First-principles data

Q: What does r²SCAN give for Ni₃CaLi₂O₈ (space group P4₃32)?
A: The enthalpy of formation is -1.6 eV per atom.

Task: estimate the r²SCAN result for titanium monosilicide (TiSi) (space group I4₁/amd).
Answer: enthalpy of formation -0.8 eV per atom
Experimentally, TiSi (Pnma) has a formation enthalpy of -39.2 kcal/mol, or -0.85 eV/atom (298 K).

Task: estimate the r²SCAN result for Al₂Co₄KAs₂ (space group P4/mmm).
Answer: enthalpy of formation -0.3 eV per atom

Q: What does r²SCAN+rVV10 give for MgCsSiTe₃ (space group P3̄1m)?
A: The enthalpy of formation is -0.8 eV per atom.

Task: estimate the r²SCAN+rVV10 result for W₆NbKS₁₄ (space group P6̄).
Answer: enthalpy of formation -1.0 eV per atom

Q: What does r²SCAN give for BaFe3CuAs3 (space group Pccm)?
A: The enthalpy of formation is -0.4 eV per atom.

Q: What does r²SCAN+rVV10 give for Co₅Nb₄Sb₅ (space group I4̄)?
A: The enthalpy of formation is -0.4 eV per atom.

Task: estimate the HSE result for HgO (space group Pnma).
Answer: enthalpy of formation -0.3 eV per atom
As measured, it has a formation enthalpy of -90.7 kJ/mol (red, orthorhombic, 298 K).